* trigonal Na2ThF6 (10-10) surface (#150), 10.4 Å thick film: OFR2 CBM depth below vacuum 1.2 eV
* Rb2AgRhCl6 (Fm-3m), (110) surface, 7.0 Å film: HSE12s CBM depth below vacuum 4.8 eV
* trigonal TiSnPtSe$_{6}$ (P312, trigonal), isolated sheet, 1 layer: DFT-HSE06 CBM depth below vacuum 5.1 eV
* rhombohedral InNbO$_{3}$ (R-3, rhombohedral), isolated sheet, 4 layers: mBEEF CBM depth below vacuum 3.6 eV
* Fr2AsOF5 (I4mm), (100) surface, 12.7 Å film: DFT-HSE06 CBM depth below vacuum 1.8 eV
* orthorhombic SrLaAgSTe$_{2}$(010) slab (Cmcm, orthorhombic), 7.2 Å film: r²SCAN+D3(BJ)-ATM CBM depth below vacuum 2.7 eV
* trigonal yttrium fluoride(0001) slab (P-3c1, trigonal), 3.5 Å film: HISS+SOC CBM depth below vacuum 1.5 eV
* monoclinic silicon monotelluride (C2, monoclinic), isolated sheet, 3 layers: HSEsol (remark: doubtful: this k-mesh is coarse for a metal) CBM depth below vacuum 3.6 eV